| Compound | Symmetry | System | expt. | Method | Remark | Result |
|---|---|---|---|---|---|---|
| monoclinic PtSSe | #6 | freestanding sheet, 2-layer-thick film | - | r²SCAN+SOC | - | E_vac − E_CBM 4.6 eV |
| MgAl2Se4 | R-3m | - | - | r²SCAN+D4 | - | calculated electronic band gap 1.8 eV |
| Ti3VTe8 | R-3m | - | - | rVV10 | - | elastic tensor component C13 17.70 GPa; elastic tensor component C33 38.60 GPa; elastic tensor component C44 5.91 GPa; highest spin moment of any atom 1.429 μB; VRH Poisson's ratio 0.321 |
| rhombohedral ZnAlPS (11-20) | #160 | 17.2 Å slab | - | LDA | - | VBM depth below vacuum 6.0 eV |
| BeZn3S4 | I-42m | (100) surface, 5.2 Å film | - | HSE06 | - | surface energy per unit area 1.4 J m⁻² |
| monoclinic CaMgAuAl | #12 | - | - | MACE-MPA-0 (machine-learned potential) | - | softest optical mode frequency at q = 0 (negative if unstable) 60.33 cm^-1 |
| monoclinic ordered Ta0.4Nb0.6Ru | #10 | substitutional Hf impurity at the Ta site (Hf_Ta), 1 out of 6 | - | r²SCAN+SOC | doubtful: it includes the strain energy of another functional's geometry | energy of substitution -0.4 eV |
| HfNb2Ir9 | P-3m1 | - | - | r2SCAN | - | D_calc 19.35 g/cm3; avg. NN distance rNN 2.747 Å; a-axis length 5.534 Å; c 6.776 Å; average distance d_avg from Nb to the 12 nearest atoms 2.760 Å; average distance d_avg from Hf to the 12 nearest atoms 2.781 Å |
| Zr3Pt3ZnAl2 | - | (010)-cut slab, ~12 Å thick ({10-10} of the parent hexagonal lattice), outermost Pt replaced by Pd | - | r2SCAN | - | calculated electronic band gap 0.0 eV |
| monoclinic CsAlSe2 | #15 | - | - | MACE-MPA-0 (machine-learned potential) | - | softest optical mode frequency at q = 0 (negative if unstable) 23.37 cm^-1 |
| tetragonal CaPt3P (100) | #107 | 8.0 Å slab | bulk CaPt3P (antiperovskite-based tetragonal, P4/nmm): band gap 0 eV (a metal, no gap) | r²SCAN+SOC | - | calculated electronic band gap 0.0 eV |
| Pt6CoAl2 | Fmmm | - | - | r2SCAN | - | D_calc 16.44 g/cm3; avg. NN distance rNN 2.591 Å; a-axis length 3.936 Å; unit cell dimension b 11.15 Å; c 11.82 Å; average distance d_avg from Pt to the 12 nearest atoms 2.768 Å |